DFT results

[r2SCAN] GaMgGe in R-3m: free-carrier plasma frequency = 4.83 eV, √⟨v_F²⟩ = 8.79 ×10⁵ m/s, figure of merit ρ_0λ = 19.8 ×10⁻¹⁶ Ω m², smallest principal plasma frequency = 2.98 eV, maximum plasma frequency = 5.52 eV, ρ_0λ along the best axis = 16.0 ×10⁻¹⁶ Ω m²
[r2SCAN] RhNbTi2 in P4/mmm: free-carrier plasma frequency = 4.88 eV, √⟨v_F²⟩ = 3.73 ×10⁵ m/s, figure of merit ρ_0λ = 8.54 ×10⁻¹⁶ Ω m², smallest principal plasma frequency = 3.42 eV, maximum plasma frequency = 5.47 eV, ρ_0λ along the best axis = 6.98 ×10⁻¹⁶ Ω m²
[r2SCAN] In12Pd7Sr2 in P-6: free-carrier plasma frequency = 3.77 eV, √⟨v_F²⟩ = 5.73 ×10⁵ m/s, figure of merit ρ_0λ = 22.0 ×10⁻¹⁶ Ω m², smallest principal plasma frequency = 2.57 eV, maximum plasma frequency = 5.42 eV, ρ_0λ along the best axis = 11.5 ×10⁻¹⁶ Ω m²
[r2SCAN] La2Au3Sb in Fmmm: free-carrier plasma frequency = 2.44 eV, √⟨v_F²⟩ = 4.02 ×10⁵ m/s, figure of merit ρ_0λ = 37.0 ×10⁻¹⁶ Ω m², smallest principal plasma frequency = 2.40 eV, maximum plasma frequency = 2.46 eV, ρ_0λ along the best axis = 33.6 ×10⁻¹⁶ Ω m²
[r2SCAN] La3Al3Si2 in Cmcm: free-carrier plasma frequency = 2.51 eV, √⟨v_F²⟩ = 3.08 ×10⁵ m/s, figure of merit ρ_0λ = 26.7 ×10⁻¹⁶ Ω m², smallest principal plasma frequency = 2.40 eV, maximum plasma frequency = 2.59 eV, ρ_0λ along the best axis = 25.1 ×10⁻¹⁶ Ω m²
[r2SCAN] Pt2RuHf in P4/mmm: free-carrier plasma frequency = 4.98 eV, √⟨v_F²⟩ = 5.07 ×10⁵ m/s, figure of merit ρ_0λ = 10.7 ×10⁻¹⁶ Ω m², smallest principal plasma frequency = 4.62 eV, maximum plasma frequency = 5.63 eV, ρ_0λ along the best axis = 8.52 ×10⁻¹⁶ Ω m²
[r2SCAN] GaRhTi2 in P4/mmm: free-carrier plasma frequency = 4.90 eV, √⟨v_F²⟩ = 4.12 ×10⁵ m/s, figure of merit ρ_0λ = 8.97 ×10⁻¹⁶ Ω m², smallest principal plasma frequency = 4.79 eV, maximum plasma frequency = 4.95 eV, ρ_0λ along the best axis = 8.64 ×10⁻¹⁶ Ω m²
[r2SCAN] Zr2Ir in Pnma: free-carrier plasma frequency = 3.08 eV, √⟨v_F²⟩ = 3.06 ×10⁵ m/s, figure of merit ρ_0λ = 18.6 ×10⁻¹⁶ Ω m², smallest principal plasma frequency = 2.64 eV, maximum plasma frequency = 3.46 eV, ρ_0λ along the best axis = 16.4 ×10⁻¹⁶ Ω m²
[r2SCAN] Sn4Al3AgBa2 in P-4m2: free-carrier plasma frequency = 4.32 eV, √⟨v_F²⟩ = 7.91 ×10⁵ m/s, figure of merit ρ_0λ = 25.0 ×10⁻¹⁶ Ω m², smallest principal plasma frequency = 1.43 eV, maximum plasma frequency = 5.19 eV, ρ_0λ along the best axis = 18.0 ×10⁻¹⁶ Ω m²
[r2SCAN] Pd6Cu3Sn in P21/m: free-carrier plasma frequency = 4.54 eV, √⟨v_F²⟩ = 5.89 ×10⁵ m/s, figure of merit ρ_0λ = 14.7 ×10⁻¹⁶ Ω m², smallest principal plasma frequency = 4.19 eV, maximum plasma frequency = 4.95 eV, ρ_0λ along the best axis = 12.4 ×10⁻¹⁶ Ω m²
[r2SCAN] BaPt2Zn3 in C2/m: free-carrier plasma frequency = 3.57 eV, √⟨v_F²⟩ = 5.30 ×10⁵ m/s, figure of merit ρ_0λ = 22.0 ×10⁻¹⁶ Ω m², smallest principal plasma frequency = 2.15 eV, maximum plasma frequency = 4.60 eV, ρ_0λ along the best axis = 13.7 ×10⁻¹⁶ Ω m²
[r2SCAN] CuRh9Ti2 in P4/mmm: free-carrier plasma frequency = 4.91 eV, √⟨v_F²⟩ = 4.05 ×10⁵ m/s, figure of merit ρ_0λ = 9.38 ×10⁻¹⁶ Ω m², smallest principal plasma frequency = 4.17 eV, maximum plasma frequency = 5.24 eV, ρ_0λ along the best axis = 8.42 ×10⁻¹⁶ Ω m²
[r2SCAN] AlIr5Sc6 in Immm: free-carrier plasma frequency = 1.83 eV, √⟨v_F²⟩ = 4.18 ×10⁵ m/s, figure of merit ρ_0λ = 71.2 ×10⁻¹⁶ Ω m², smallest principal plasma frequency = 1.21 eV, maximum plasma frequency = 2.58 eV, ρ_0λ along the best axis = 45.0 ×10⁻¹⁶ Ω m²
[r2SCAN] PtNiMo2 in Pmmn: free-carrier plasma frequency = 4.83 eV, √⟨v_F²⟩ = 3.97 ×10⁵ m/s, figure of merit ρ_0λ = 9.29 ×10⁻¹⁶ Ω m², smallest principal plasma frequency = 3.35 eV, maximum plasma frequency = 6.13 eV, ρ_0λ along the best axis = 6.68 ×10⁻¹⁶ Ω m²
[r2SCAN+rVV10] kagome metal Bi5Ti3Cs: free-carrier plasma frequency = 3.97 eV, √⟨v_F²⟩ = 6.22 ×10⁵ m/s, figure of merit ρ_0λ = 21.5 ×10⁻¹⁶ Ω m², smallest principal plasma frequency = 0.82 eV, maximum plasma frequency = 4.83 eV, ρ_0λ along the best axis = 14.6 ×10⁻¹⁶ Ω m²
[r2SCAN] Rh6La3Ge5 in Pmmn: free-carrier plasma frequency = 2.53 eV, √⟨v_F²⟩ = 3.45 ×10⁵ m/s, figure of merit ρ_0λ = 28.2 ×10⁻¹⁶ Ω m², smallest principal plasma frequency = 2.08 eV, maximum plasma frequency = 3.14 eV, ρ_0λ along the best axis = 19.4 ×10⁻¹⁶ Ω m²
[r2SCAN] PdRh2Mo in Pmmn: free-carrier plasma frequency = 3.87 eV, √⟨v_F²⟩ = 3.36 ×10⁵ m/s, figure of merit ρ_0λ = 12.3 ×10⁻¹⁶ Ω m², smallest principal plasma frequency = 2.95 eV, maximum plasma frequency = 4.66 eV, ρ_0λ along the best axis = 8.92 ×10⁻¹⁶ Ω m²
[r2SCAN] NiCoP6 in C2/m: free-carrier plasma frequency = 2.52 eV, √⟨v_F²⟩ = 2.70 ×10⁵ m/s, figure of merit ρ_0λ = 22.3 ×10⁻¹⁶ Ω m², smallest principal plasma frequency = 2.13 eV, maximum plasma frequency = 2.75 eV, ρ_0λ along the best axis = 19.0 ×10⁻¹⁶ Ω m²
[r2SCAN] Y3AgGa2 in P-3m1: free-carrier plasma frequency = 2.38 eV, √⟨v_F²⟩ = 3.01 ×10⁵ m/s, figure of merit ρ_0λ = 28.7 ×10⁻¹⁶ Ω m², smallest principal plasma frequency = 2.14 eV, maximum plasma frequency = 2.49 eV, ρ_0λ along the best axis = 26.3 ×10⁻¹⁶ Ω m²
[r2SCAN] Ag2PdS in Cmcm: free-carrier plasma frequency = 2.15 eV, √⟨v_F²⟩ = 5.45 ×10⁵ m/s, figure of merit ρ_0λ = 59.9 ×10⁻¹⁶ Ω m², smallest principal plasma frequency = 1.17 eV, maximum plasma frequency = 3.12 eV, ρ_0λ along the best axis = 29.9 ×10⁻¹⁶ Ω m²
[r2SCAN] ZnPd2Sc in Fm-3m: free-carrier plasma frequency = 6.71 eV, √⟨v_F²⟩ = 6.98 ×10⁵ m/s, figure of merit ρ_0λ = 7.88 ×10⁻¹⁶ Ω m²
[r2SCAN] Zn3Ni4Sc2 in Cmce: free-carrier plasma frequency = 2.91 eV, √⟨v_F²⟩ = 2.95 ×10⁵ m/s, figure of merit ρ_0λ = 18.7 ×10⁻¹⁶ Ω m², smallest principal plasma frequency = 2.12 eV, maximum plasma frequency = 3.43 eV, ρ_0λ along the best axis = 14.2 ×10⁻¹⁶ Ω m²
[r2SCAN] Sc2ZnN in Cmcm: free-carrier plasma frequency = 2.88 eV, √⟨v_F²⟩ = 3.26 ×10⁵ m/s, figure of merit ρ_0λ = 21.1 ×10⁻¹⁶ Ω m², smallest principal plasma frequency = 1.35 eV, maximum plasma frequency = 4.28 eV, ρ_0λ along the best axis = 10.1 ×10⁻¹⁶ Ω m²
[r2SCAN] InPt4Sr2Ge3 in P-4m2: free-carrier plasma frequency = 4.48 eV, √⟨v_F²⟩ = 5.63 ×10⁵ m/s, figure of merit ρ_0λ = 14.3 ×10⁻¹⁶ Ω m², smallest principal plasma frequency = 3.24 eV, maximum plasma frequency = 4.99 eV, ρ_0λ along the best axis = 11.3 ×10⁻¹⁶ Ω m²
[r2SCAN] Ga2Au3Ag2 in C2/m: free-carrier plasma frequency = 6.46 eV, √⟨v_F²⟩ = 10.3 ×10⁵ m/s, figure of merit ρ_0λ = 12.9 ×10⁻¹⁶ Ω m², smallest principal plasma frequency = 5.88 eV, maximum plasma frequency = 7.39 eV, ρ_0λ along the best axis = 10.7 ×10⁻¹⁶ Ω m²
[r2SCAN] Al3Ir4Ta in P4/mmm: free-carrier plasma frequency = 5.61 eV, √⟨v_F²⟩ = 9.04 ×10⁵ m/s, figure of merit ρ_0λ = 14.7 ×10⁻¹⁶ Ω m², smallest principal plasma frequency = 5.36 eV, maximum plasma frequency = 5.73 eV, ρ_0λ along the best axis = 13.4 ×10⁻¹⁶ Ω m²
[r2SCAN] GaFe6Si in P4/mmm: free-carrier plasma frequency = 3.87 eV, √⟨v_F²⟩ = 4.03 ×10⁵ m/s, figure of merit ρ_0λ = 14.9 ×10⁻¹⁶ Ω m², smallest principal plasma frequency = 3.80 eV, maximum plasma frequency = 3.91 eV, ρ_0λ along the best axis = 14.4 ×10⁻¹⁶ Ω m²
[r2SCAN] InMg2La3 in P4/mmm: free-carrier plasma frequency = 2.84 eV, √⟨v_F²⟩ = 2.90 ×10⁵ m/s, figure of merit ρ_0λ = 20.4 ×10⁻¹⁶ Ω m², smallest principal plasma frequency = 2.68 eV, maximum plasma frequency = 3.15 eV, ρ_0λ along the best axis = 18.4 ×10⁻¹⁶ Ω m²
[r2SCAN] Sn3PdBa2 in Fmmm: free-carrier plasma frequency = 2.45 eV, √⟨v_F²⟩ = 3.77 ×10⁵ m/s, figure of merit ρ_0λ = 34.7 ×10⁻¹⁶ Ω m², smallest principal plasma frequency = 1.45 eV, maximum plasma frequency = 2.89 eV, ρ_0λ along the best axis = 26.0 ×10⁻¹⁶ Ω m²
[r2SCAN] CrSc2C2 in C2/m: free-carrier plasma frequency = 1.70 eV, √⟨v_F²⟩ = 2.01 ×10⁵ m/s, figure of merit ρ_0λ = 37.7 ×10⁻¹⁶ Ω m², smallest principal plasma frequency = 1.45 eV, maximum plasma frequency = 1.83 eV, ρ_0λ along the best axis = 33.0 ×10⁻¹⁶ Ω m²
[r2SCAN] LaNiSb in P63mc: free-carrier plasma frequency = 2.19 eV, √⟨v_F²⟩ = 3.74 ×10⁵ m/s, figure of merit ρ_0λ = 41.2 ×10⁻¹⁶ Ω m², smallest principal plasma frequency = 1.32 eV, maximum plasma frequency = 2.51 eV, ρ_0λ along the best axis = 32.5 ×10⁻¹⁶ Ω m²
[r2SCAN] Hf4RuCu in P4/mmm: free-carrier plasma frequency = 4.07 eV, √⟨v_F²⟩ = 4.25 ×10⁵ m/s, figure of merit ρ_0λ = 13.6 ×10⁻¹⁶ Ω m², smallest principal plasma frequency = 2.66 eV, maximum plasma frequency = 4.62 eV, ρ_0λ along the best axis = 10.6 ×10⁻¹⁶ Ω m²